DFT results

Within rev-vdW-DF2, Al(hfac)(CH3) adsorbed on Al/Cu-terminated η2-CuAl(001) (axes b < c < a) (hfac: hexafluoroacetylacetonate) is found to have a largest O-C bond length inside the adsorbate of 1.46 Å, a longest intra-adsorbate C-C bond length of 1.52 Å and a largest C-F bond length inside the adsorbate of 1.38 Å.